First-principles data

[DFT-PBEsol] Pb₂NiWO₆ [No. 12]: largest single-site spin moment (m_max) = 1.577 μB
[DFT-r2SCAN] ZrTiMoO₆ [No. 8]: largest single-site spin moment (m_max) = 1.610 μB
[HISS] TaNb2Cr2N5 [Imm2]: largest single-site spin moment (m_max) = 2.658 μB
[DFT-r2SCAN] Na₂ScTiO₄ [No. 10], biaxially strained by +2.4% in the (001) plane: largest single-site spin moment (m_max) = 0.843 μB, strain energy per atom = -1.442 meV per atom, ⟨σ_∥⟩ (tension positive) = 5.106 GPa
[HSE06+D3(BJ)] HfVPb₃S₁₀ [No. 156], in the HfVSn₃S₁₀ lattice: largest single-site spin moment (m_max) = 1.215 μB
[DFT-PBEsol] SrVF₆ [No. 12], in the SrMoF₆ lattice: largest single-site spin moment (m_max) = 0.949 μB
[PBE0-1/3] C₁₂H₁₀CuN₁₂ [No. 2], +1.5% biaxial strain parallel to (001), zero out-of-plane strain: largest single-site spin moment (m_max) = 0.786 μB
[DFT-r2SCAN] PbCr₃SnO₉ [No. 9]: largest single-site spin moment (m_max) = 2.860 μB
[DFT-PBEsol] FeNiF₆ [No. 148], in the FePdF₆ lattice: largest single-site spin moment (m_max) = 3.721 μB
[DFT (LDA)] infinite-layer YNiO₂ (remark: doubtful): largest single-site spin moment (m_max) = 0.000 μB
[PBEsol+U] Li₃UO₄ [No. 65]: largest single-site spin moment (m_max) = 0.807 μB
[PBEsol+SOC] DyCuNiGe2 [I-4m2]: largest single-site spin moment (m_max) = 4.559 μB, highest atom-resolved orbital moment m_L in absolute value = 3.017 μB